Simulation summary

Q: What does r2SCAN give for a neutral vacant carbon site (next to 6 Ta) in C3Ta2Zr (P-3m1) (24-atom simulation cell, with respect to the elemental phases) (remark: doubtful: it includes the strain energy of another functional's geometry)?
A: The formation energy is 0.86 eV.

Q: What does PBE give for a neutral V vacancy (site 1 of 2) in NbWV2O8 (Cmm2) (24-atom cell, from the pure elements) (remark: doubtful: it includes the strain energy of another functional's geometry)?
A: The formation energy is 2.90 eV.

Q: What does PBE give for a neutral vacant silicon site (site 2 of 5) in CSi7 (Amm2) (silicon-rich, 32 atoms/cell)?
A: The formation energy is 1.61 eV.

Q: What does MACE-MPA-0 (machine-learned potential) give for a neutral vacant germanium site (site 1 of 2) in GeSi (P6_3mc) (germanium-rich, 32 atoms/cell)?
A: The formation energy is 2.19 eV.

Task: estimate the PET-OMat-S (machine-learned potential) result for a neutral vacant scandium site (site 1 of 3) in N6Sc5Y (C2/m) (24-atom simulation cell, with respect to the elemental phases).
Answer: formation energy 8.85 eV

Task: estimate the r²SCAN+D4 result for a neutral selenium-on-sulfur antisite (site 1 of 2) in In4SSe2Te (P3m1) (48-atom simulation cell, with respect to the elemental phases).
Answer: formation energy 0.09 eV

Q: What does LAK give for a neutral vacant titanium site (site 2 of 2) in C3Mo2Ti2 (R3m) (28-atom simulation cell, with respect to the elemental phases) (remark: doubtful: it includes the strain energy of another functional's geometry)?
A: The formation energy is 3.28 eV.

Q: What does MACE-MPA-0 (machine-learned potential) give for a neutral vacant nitrogen site in CHfNZr (P3m1) (36-atom simulation cell, with respect to the elemental phases)?
A: The formation energy is 2.95 eV.

Q: What does r²SCAN+D3(BJ) give for a neutral selenium-on-antimony antisite (site 3 of 3) in InSb3Se3Te3 (P1) (30-atom simulation cell, with respect to the elemental phases) (remark: doubtful: it includes the strain energy of another functional's geometry)?
A: The formation energy is 1.21 eV.

Task: estimate the PET-OMat-S (machine-learned potential) result for a neutral vacant tin site in C5Si4Sn (R3m) (40-atom simulation cell, with respect to the elemental phases).
Answer: formation energy 3.82 eV

Q: What does rSCAN give for a neutral silicon-on-tungsten antisite (site 1 of 2) in C2SiW (P3m1) (32-atom simulation cell, with respect to the elemental phases) (remark: doubtful: it includes the strain energy of another functional's geometry)?
A: The formation energy is -0.39 eV.

Q: What does PBEsol give for a neutral vacant germanium site in Ge2HfO8Ti (Immm) (36-atom simulation cell, with respect to the elemental phases)?
A: The formation energy is 11.14 eV.

Q: What does LDA give for a neutral vacant sulfur site in a sheet of Ge2SSe (36-atom simulation cell, with respect to the elemental phases) (remark: doubtful: it includes the strain energy of another functional's geometry)?
A: The formation energy is 2.41 eV.

Q: What does r2SCAN give for a neutral vacant beryllium site in BBe2F2KO3 (R32) (36-atom simulation cell, with respect to the elemental phases)?
A: The formation energy is 10.92 eV.

Q: What does r2SCAN give for a neutral C vacancy (site 3 of 4) in MoSi3C4 (P3m1) (32-atom cell, from the pure elements)?
A: The formation energy is 1.96 eV.

Q: What does r²SCAN+rVV10 give for a neutral vacant antimony site (next to 3 Se and 3 Te) in Bi2Sb2SeTe5 (Cm) (30-atom simulation cell, with respect to the elemental phases) (remark: doubtful: it includes the strain energy of another functional's geometry)?
A: The formation energy is 1.59 eV.

Q: What does PBE give for a neutral N vacancy (site 6 of 6) in La3Sc2InN6 (P3m1) (36-atom cell, from the pure elements)?
A: The formation energy is 1.61 eV.

Task: estimate the PBE result for a neutral Ni vacancy in TiNiCu (I4mm) (27-atom cell, from the pure elements).
Answer: formation energy 1.86 eV

Task: estimate the LDA result for a neutral vacant tellurium site in GeSSnTe (R3m) (28-atom simulation cell, with respect to the elemental phases) (remark: doubtful: it includes the strain energy of another functional's geometry).
Answer: formation energy 2.34 eV

Task: estimate the PBE result for neutral lithium in an interstitial position in N3Sc2Y (C2/m) (24-atom simulation cell, with respect to the elemental phases).
Answer: formation energy 2.42 eV

Task: estimate the PBE result for neutral interstitial selenium in CdSeSnTe (R3m) (28-atom simulation cell, with respect to the elemental phases).
Answer: formation energy 0.99 eV

Task: estimate the PET-MAD-S 1.6 (machine-learned potential) result for a neutral vacant tellurium site in HfTe2 (P-3m1) (hafnium-rich, 27 atoms/cell) (remark: doubtful: it includes the strain energy of another functional's geometry).
Answer: formation energy 1.25 eV

Task: estimate the MACE-MPA-0+D3(BJ) (machine-learned potential) result for a neutral titanium-on-magnesium antisite in CdMgO6Ti2 (R3) (40-atom simulation cell, with respect to the elemental phases).
Answer: formation energy -0.19 eV

Task: estimate the LDA result for a neutral silicon-on-germanium antisite in GeN4Si2 (I-42d) (28-atom simulation cell, with respect to the elemental phases) (remark: doubtful: it includes the strain energy of another functional's geometry).
Answer: formation energy -2.18 eV